DFT results

At the MS-PBEl level, BaSr2BPO3 (P63mc) shows an enthalpy of formation of -2.32 eV per atom.
According to r²SCAN, RbAgTl2BrCl3 (Pm) has an enthalpy of formation of -1.26 eV per atom.
According to LDA, Zn6S5Se (R3m) (remark: doubtful: it includes the strain energy of another functional's geometry) has an enthalpy of formation of -0.84 eV per atom.
According to PBEsol, HfGaAl (P4/nmm) has an enthalpy of formation of -0.42 eV per atom.
According to r²SCAN, the cadmium zinc sulfide Cd3Zn4S7 (R3m) has an enthalpy of formation of -0.89 eV per atom.
At the PBEsol level, ordered Sn0.25Ge0.25Si0.5O2 (C2/m) shows an enthalpy of formation of -2.21 eV per atom.
At the r²SCAN level, K4SeSO6 (P3m1) shows an enthalpy of formation of -1.73 eV per atom.
According to PET-OMat-S (machine-learned potential), defect chalcopyrite Ga2CdSe4 has an enthalpy of formation of -0.62 eV per atom.
According to r2SCAN+D3(BJ)+SOC, the molybdenum zinc antimonide MoZnSb (I4mm) has an enthalpy of formation of 0.15 eV per atom.
At the BEEF-vdW level, ZrNi2P2 (I4/mmm) shows an enthalpy of formation of -0.83 eV per atom.
According to LDA, TaSiC2 (P63mc) has an enthalpy of formation of 0.11 eV per atom.
According to PET-MAD-S 1.6 (machine-learned potential), InGa5P6 (P-4m2) has an enthalpy of formation of -0.48 eV per atom.
At the r2SCAN+SOC level, ordered AlAs0.75Sb0.25 (P-4m2) shows an enthalpy of formation of -0.52 eV per atom.
According to PET-OMAD-S (machine-learned potential), the lead germanide Pb3Ge4 (R-3m) has an enthalpy of formation of 0.23 eV per atom.
According to HSE06, Co2CaBP (I4mm) has an enthalpy of formation of -0.41 eV per atom.
According to PBEsol, the nickel platinum boride Ni5PtB6 (Cm) has an enthalpy of formation of -0.14 eV per atom.